Formula; Space group; System; Method; Remark; Result
RbBaHfTaO6; Cmcm; -; DFT-HSE06; -; calculated electronic band gap 3.38 eV
monoclinic Mo2CoAs3 (001); P2_1/m; -; RPBE; -; non-dissociative H2 adsorption energy with the RPBE functional -0.24 eV
Cu2Mg2PH4Cl7; Pc; -; DFT-r2SCAN; -; "density 2.39 g/cm^3; decomposition energy ΔE_d (compound minus competing phases) 37 meV per atom; E_coh per atom 3.10 eV per atom"
orthorhombic Ag7Ga6Te13; C222_1; -; DFT-r2SCAN; -; adsorption energy of COOH calculated with the r²SCAN functional -0.54 eV
cubic Ca3GaO; Pm-3m; -; DFT-r2SCAN; -; net magnetic moment μ 0.00 μ_B/atom
orthorhombic Ba4Zr27InPb4; Cmm2; -; DFT-r2SCAN; -; atomic volume 28.3 Å^3/atom
trigonal MgZn2Te2Se; P3m1; -; r2SCAN+rVV10; -; E_form -0.83 eV per atom
monoclinic Sc2OSe2; C2/m; -; DFT-HSE06; -; calculated electronic band gap 1.97 eV
trigonal KAgSc2O4 (01-12); P-3m1; -; r2SCAN+rVV10; -; VBM depth below vacuum 4.34 eV
Zr5Mo2Si2C6; P63/mmc; -; DFT-r2SCAN; -; atomic volume 13.4 Å^3/atom
CsSr3Mg7Al9N16; P1; -; DFT-HSE06; -; calculated lowest direct bandgap 3.96 eV
monoclinic LaAu3O6; P2_1/m; -; DFT-r2SCAN; -; net magnetic moment μ 0.00 μ_B/atom
SrB3C3; Pm-3n; (321) surface; DFT-r2SCAN; -; E_surf 0.75 J m-2
tetragonal In2Zr9N9; I4/mmm; -; DFT-r2SCAN; -; E_form -1.68 eV per atom
trigonal CsY21B28Cl14; P-3; -; r2SCAN+rVV10; -; K_0 40 GPa
orthorhombic Cu4ZnAl (100); Amm2; -; RPBE; on the Cu2Zn side of (100), next to Cu and Zn; dissociative chemisorption energy of H2 with fragments on neighbouring sites at the RPBE level 0.59 eV
tetragonal LiTlCa2O4 (100); I4/mmm; against: TiO2; band alignment in G0W0 (on r2SCAN's bands); the crystal distorts in a learned potential; "ionization energy (G0W0) 5.06 eV; electron affinity from one-shot GW 3.15 eV; electron barrier height Φ_e from rutile-phase TiO2 for the most stable surface in G0W0 1.63 eV; one-shot GW hole barrier ΔE_v from TiO2 (rutile) -3.11 eV; minimum band offset relative to rutile TiO2 (G0W0) -3.11 eV"
Co4GaGeAs2; Pm; -; r2SCAN+rVV10; -; E_form -0.17 eV per atom
cubic YCu4Au; F-43m; -; DFT-r2SCAN; -; "density 10.16 g/cm^3; decomposition energy ΔE_d (compound minus competing phases) -11 meV per atom; E_coh per atom 4.19 eV per atom; N(E_F) 0.56 per eV per atom"
Rb2NaTmF6; I4/m; -; DFT-r2SCAN; -; "density 4.72 g/cm^3; decomposition energy ΔE_d (compound minus competing phases) -14 meV per atom"
orthorhombic CsRb2VSe3S (010); Cmc2_1; -; the study of adsorption in HSE06+D4 (starting from r2SCAN+rVV10's structures); -; HSE06-D4 E_ad of H 0.06 eV
tetragonal AcRu2P2; I4/mmm; interstitial He atom; DFT-r2SCAN; in a cell of 15 atoms; "He binding energy (one added atom) -1.69 eV; ΔV_rel(He_i) 7.0 Å³"
ScSbO4; P2/c; -; r2SCAN+rVV10, averaged at 300 K; -; ⟨m_h*⟩ 1.83 mₑ
rhombohedral TaNb2N3; R32; -; DFT-r2SCAN; -; E_form -1.34 eV per atom